{"formula": "Cu2MnGeO4", "sg": "C222, #21", "xc": "r²SCAN+U", "maximum local magnetic moment [μB]": 4.08, "magnetic polarization J [T]": 0.00, "ferromagnetic stabilization energy relative to the lowest competing magnetic order [meV per magnetic atom]": -4}
{"formula": "BiScIrO6", "sg": "P312", "xc": "r²SCAN+rVV10", "maximum local magnetic moment [μB]": 0.94, "magnetic polarization J [T]": 0.00}
{"formula": "FeRuP", "sg": "Pnma, #62", "xc": "r²SCAN", "maximum local magnetic moment [μB]": 2.99, "magnetic polarization J [T]": 0.90, "absolute DOS spin polarization at EF [%]": 39, "ferromagnetic stabilization energy relative to the lowest competing magnetic order [meV per magnetic atom]": 59.9}
{"formula": "RuAu3P3", "sg": "P21/m, #11", "xc": "r²SCAN+rVV10", "maximum local magnetic moment [μB]": 0.41, "magnetic polarization J [T]": 0.00, "absolute DOS spin polarization at EF [%]": 0.00}
{"formula": "Y2Mn2O3S2", "sg": "I-4m2", "xc": "r²SCAN", "maximum local magnetic moment [μB]": 3.84, "magnetic polarization J [T]": 0.00, "ferromagnetic stabilization energy relative to the lowest competing magnetic order [meV per magnetic atom]": -212}
{"formula": "VCo2Ni6Si2", "sg": "Immm, #71", "xc": "PBEsol", "remark": "the magnetic order is undecided", "maximum local magnetic moment [μB]": 0.50, "magnetic polarization J [T]": 0.00, "absolute DOS spin polarization at EF [%]": 0.00, "ferromagnetic stabilization energy relative to the lowest competing magnetic order [meV per magnetic atom]": -3}
{"formula": "SrInRuO5", "sg": "Fddd", "xc": "r²SCAN", "maximum local magnetic moment [μB]": 1.57, "magnetic polarization J [T]": 0.00, "ferromagnetic stabilization energy relative to the lowest competing magnetic order [meV per magnetic atom]": -18}
{"formula": "Mg3NiFe2Sc2Mo4O16", "sg": "P2/m, #10", "xc": "r²SCAN+U", "maximum local magnetic moment [μB]": 3.76, "magnetic polarization J [T]": 0.29, "ferromagnetic stabilization energy relative to the lowest competing magnetic order [meV per magnetic atom]": -174.3}
{"formula": "CaCrSi2O6", "sg": "C2/c", "xc": "r²SCAN+U", "maximum local magnetic moment [μB]": 3.15, "magnetic polarization J [T]": 0.00, "ferromagnetic stabilization energy relative to the lowest competing magnetic order [meV per magnetic atom]": -22}
{"formula": "Mn4CN", "sg": "P4122, #91", "xc": "r²SCAN+rVV10", "maximum local magnetic moment [μB]": 3.20, "magnetic polarization J [T]": 0.00, "absolute DOS spin polarization at EF [%]": 0.00, "ferromagnetic stabilization energy relative to the lowest competing magnetic order [meV per magnetic atom]": -155}
{"formula": "MnVO2", "sg": "R-3m", "xc": "r²SCAN+U", "maximum local magnetic moment [μB]": 4.21, "magnetic polarization J [T]": 0.00, "ferromagnetic stabilization energy relative to the lowest competing magnetic order [meV per magnetic atom]": -169}
{"formula": "Mn3Ni8Al5", "sg": "Pm-3m, #221", "xc": "r²SCAN", "maximum local magnetic moment [μB]": 3.63, "magnetic polarization J [T]": 0.86, "absolute DOS spin polarization at EF [%]": 45, "ferromagnetic stabilization energy relative to the lowest competing magnetic order [meV per magnetic atom]": 59}